non-crystalline InGaZnO4, O atom (bonded to 1 Ga and 2 Zn; 3.20 Å from the defect) at an O vacancy (charge 0; the missing O was bonded to 2 Ga and 2 Zn; nearest metals Ga at 1.4 Å, Zn at 1.6 Å, Zn at 2.3 Å, Ga at 2.4 Å and Zn at 3.5 Å) | r2SCAN (remark: not checked against measurements; a learned potential made the glass; with the core hole its sign may differ) | initial-state O 1s core-level shift (CLS) from the mean O binding energy in the defect-free film: 0.07 eV | initial-state oxygen 1s core-electron binding energy minus that of the same atom without the defect: -0.07 eV